[HSE06 (relaxed in HSE06) + transition-state theory with r²SCAN prefactors] H interstitial in amorphous InGaZnO4 (cooling rate 3 K/ps), 168-atom sample no. 4 (remark: a learned potential made the glass; the activation energy is too high, to judge by measurements): log10 of the defect's diffusivity in cm²/s (charge +1, at 100 °C) = -17.7, log10 of the defect's diffusivity in cm²/s (charge +1, at 200 °C) = -14.3, log10 of the defect's diffusivity in cm²/s (charge +1, at 300 °C) = -12.0, log10 of the defect's diffusivity in cm²/s (charge +1, at 400 °C) = -10.4
[PBE0-D3(BJ) on r²SCAN+rVV10 geometries] hydrogenated a-C containing 36 atom % H (C96H54 supercell), one NH3 molecule (remark: not checked against measurements; the glass is a bond-switching model; for the intact gas, which may also react with the glass): barrier to permeation (highest point of the easiest path through the glass, relative to the free gas, median over 5 cells) = 1.51 eV, barrier to diffusion (highest point of the easiest path through the glass, relative to the lowest site, median over 5 cells) = 1.78 eV
[harmonic transition-state theory on rev-vdW-DF2] the reaction CH3C* → CH2C* + H* on Si-terminated PtSi(011) (axes b < a < c) (remark: this method missed its lab check on barriers; the surface itself rearranges): log10 of the forward rate constant in s⁻¹ (200 °C) = 4.4, log10 of the forward rate constant in s⁻¹ (300 °C) = 5.9, log10 of the forward rate constant in s⁻¹ (400 °C) = 6.9, log10 of the backward rate constant in s⁻¹ (300 °C, per site at unit coverages) = 4.6
[optB88-vdW//rev-vdW-DF2] breakdown of CH3C already adsorbed on Co/Si-terminated CoSi(100) into CH3* and adsorbed C (remark: the same calculation in rev-vdW-DF2 missed its lab check): activation barrier from the adsorbed reactant = 2.12 eV
[PBE0-D3(BJ)] gas-phase reaction ZnHBr → Zn + HBr (remark: not checked against measurements): reaction enthalpy at 298 K = 131.1 kJ/mol, reaction entropy at 298 K and 1 bar = 104 J/(mol K)
[a mean-field microkinetic model on r²SCAN+rVV10//rev-vdW-DF2 (worse than guessing on published processes)] CpMo(CO)2(allyl)/O2 thermal ALD process for Mo on Mo(110), doses: 10 Pa for 2 s then 100 Pa for 10 s, with 5 s purges (remark: this model missed its lab check; the precursor already loosens a ligand as it lands; the model has no sink for the precursor's carbon, so any that stays limits growth; saturation is unsure, as dense layers rebuild the surface; self-limited growth, with solid MoO2 favoured): net Mo growth per cycle (200 °C) = 1.0 atoms/nm², net Mo growth per cycle (300 °C) = 1.5 atoms/nm², net Mo growth per cycle (400 °C) = 1.4 atoms/nm²
[PBE0-D3(BJ)//ωB97X-D3(BJ)] gas-phase ion-pair formation e⁻ + GaH3(py) → GaH3⁻ + pyridine⁺ + e⁻, py: pyridine (remark: not checked against measurements): thermochemical threshold energy at 0 K = 9.54 eV
[PBE0-D3(BJ)/SMD//B3LYP-D4] aqueous cleavage of the Si-O bond of Si(CH3)3-OSi(OH)3 (a cluster model of a silylated oxide or low-k film) by water (helped by NH3), 3 further explicit waters, etchant at 1 mol/L, direct path with no adduct (remark: this method missed its lab check): Gibbs energy barrier at 25 °C (largest rise from the reactants or any minimum reached first) = 92.2 kJ/mol, log10 of the Eyring rate per bond in s⁻¹ (25 °C, 1 mol/L of etchant) = -3.4
[PW6B95-D3(BJ)//ωB97X-D3(BJ)] gas-phase abstraction from NbF5 by SiH3 to form NbF4 and SiH3F (remark: the same calculation in ωB97M-V missed its lab check on transition metals' reaction enthalpies): reaction enthalpy at 298 K = -115.0 kJ/mol
[ωB97X-D3(BJ)] gaseous WO2(OH)2⁺, doublet, cation of: dihydroxodioxotungsten: highest Hirshfeld spin population on one lone O on the central W = 0.87, Hirshfeld spin population on each hydroxo ligand = 0.00
[HSE06] (Ba, Ta) co-doped monoclinic ZrO2 (P21/c) with 3.12% Ba and 6.25% Ta on the cation sites, stress-free, one quasi-random Zr29Ta2BaO64 cell (remark: not checked against measurements): calculated band gap (counting any defect levels) = 4.88 eV
[r²SCAN on HSE06 geometries] quartz (SiO2) (space group #154), H–Hf defect pair (H_i–Hf_Si), charge 0, spin 1/2, about C1 symmetry, nucleus: Hf with 4 O at 1.91 to 1.93 Å and 1 H at 2.34 Å, part of the defect, 2.34 Å from the atom with the most spin (remark: this charge is never the stable one; the isotropic part lacks core polarization): isotropic ¹⁷⁷Hf hyperfine coupling a = -2.65 MHz, axial ¹⁷⁷Hf hyperfine coupling b (A∥ = a + 2b) = 4.14 MHz